Calculations on the mean line of the regular Ga atoms inside the GaN in a stack of HfO2-on-GaN heterostructure with (0001) substrate orientation with HSE06 ΔSCF (remark: one small model of the interface) yield a difference of the Ga 2p binding energy from that of gaseous GaCl3 (the solid's counted from the valence band maximum of GaN, and the gas's from the vacuum level) of -11.13 eV. Calculations on the mean line of the regular Ga atoms inside the In0.5Ga0.5As in a stack of Al2O3-on-In0.5Ga0.5As heterostructure with (110) substrate orientation with r2SCAN ΔSCF on HSE06 geometries (remark: one small model of the interface; the alloy is an ordered stand-in) yield a difference of the Ga 2p binding energy from that of gaseous GaCl3 (the solid's counted from the valence band maximum of In0.5Ga0.5As, and the gas's from the vacuum level) of -9.32 eV. Calculations on the mean line of the regular Ga atoms inside the In0.5Ga0.5As in a stack of fully strained In0.5Ga0.5As on (001) InP with HSE06 ΔSCF (remark: one small model of the interface; the alloy is an ordered stand-in) yield a difference of the Ga 2p binding energy from that of gaseous GaCl3 (the solid's counted from the valence band maximum of In0.5Ga0.5As, and the gas's from the vacuum level) of -9.56 eV. With HSE06 ΔSCF, we obtain for the mean line of the regular Ga atoms inside the GaP in a stack of coherent GaP/Si(001) heterostructure with GaP strained to the substrate (remark: one small model of the interface) a difference of the Ga 2p binding energy from that of gaseous GaCl3 (the solid's counted from the valence band maximum of Si, and the gas's from the vacuum level) of -9.28 eV. Calculations on the mean line of the regular Ga atoms inside the amorphous InGaZn4O7 in a stack of Al2O3 on InGaZn4O7 (both amorphous) with r2SCAN ΔSCF on HSE06 geometries (remark: one small model of the interface) yield a difference of the Ga 2p binding energy from that of gaseous GaCl3 (the solid's counted from the valence band maximum of amorphous InGaZn4O7, and the gas's from the vacuum level) of -10.28 eV. Calculations on the mean line of the regular Ga atoms inside the Al0.25Ga0.75N in a stack of fully strained Al0.25Ga0.75N on (0001) GaN with PBEsol ΔSCF on HSE06 geometries (remark: one small model of the interface; the alloy is an ordered stand-in; includes this model's interface dipole) yield a difference of the Ga 2p binding energy from that of gaseous GaCl3 (the solid's counted from the valence band maximum of GaN, and the gas's from the vacuum level) of -10.14 eV. Calculations on the mean line of the regular Ga atoms inside the amorphous InGa3Zn2O8 in a stack of amorphous HfO2 on amorphous InGa3Zn2O8 with r2SCAN ΔSCF on HSE06 geometries (remark: one small model of the interface) yield a difference of the Ga 2p binding energy from that of gaseous GaCl3 (the solid's counted from the valence band maximum of amorphous InGa3Zn2O8, and the gas's from the vacuum level) of -10.26 eV. Calculations on the mean line of the regular Ga atoms inside the GaAs in a stack of Al2O3 on Ga-terminated GaAs(001) with HSE06 ΔSCF (remark: one small model of the interface) yield a difference of the Ga 2p binding energy from that of gaseous GaCl3 (the solid's counted from the valence band maximum of GaAs, and the gas's from the vacuum level) of -9.63 eV. With r2SCAN ΔSCF on HSE06 geometries, we obtain for the mean line of the regular Ga atoms inside the amorphous InGaZnO4 in a stack of a-SiO2 on a-InGaZnO4 (model 2) (remark: one small model of the interface) a difference of the Ga 2p binding energy from that of gaseous GaCl3 (the solid's counted from the valence band maximum of amorphous InGaZnO4, and the gas's from the vacuum level) of -10.40 eV. With HSE06 ΔSCF, we obtain for the mean line of the regular Ga atoms inside the GaN in a stack of Al2SiO5-on-GaN heterostructure with (0001) substrate orientation (remark: one small model of the interface) a difference of the Ga 2p binding energy from that of gaseous GaCl3 (the solid's counted from the valence band maximum of GaN, and the gas's from the vacuum level) of -11.12 eV. Calculations on the mean line of the regular Ga atoms inside the GaAs in a stack of pseudomorphic In0.5Ga0.5P on GaAs(001) with r2SCAN ΔSCF on HSE06 geometries (remark: one small model of the interface; the alloy is an ordered stand-in) yield a difference of the Ga 2p binding energy from that of gaseous GaCl3 (the solid's counted from the valence band maximum of GaAs, and the gas's from the vacuum level) of -9.43 eV. With HSE06 ΔSCF, we obtain for the mean line of the regular Ga atoms inside the β-Ga2O3 in a stack of amorphous SiO2 film on a β-Ga2O3(001) substrate (remark: one small model of the interface) a difference of the Ga 2p binding energy from that of gaseous GaCl3 (the solid's counted from the valence band maximum of β-Ga2O3, and the gas's from the vacuum level) of -11.60 eV. Calculations on the mean line of the regular Ga atoms inside the amorphous InGaZnO4 in a stack of amorphous HfO2 on amorphous InGaZnO4 with PBEsol ΔSCF on HSE06 geometries (remark: one small model of the interface) yield a difference of the Ga 2p binding energy from that of gaseous GaCl3 (the solid's counted from the valence band maximum of amorphous InGaZnO4, and the gas's from the vacuum level) of -10.19 eV. Calculations on the mean line of the regular Ga atoms inside the GaN in a stack of Al2O3-on-GaN heterostructure with (0001) substrate orientation with r2SCAN ΔSCF on HSE06 geometries (remark: one small model of the interface; the glass has partly ordered) yield a difference of the Ga 2p binding energy from that of gaseous GaCl3 (the solid's counted from the valence band maximum of GaN, and the gas's from the vacuum level) of -10.53 eV.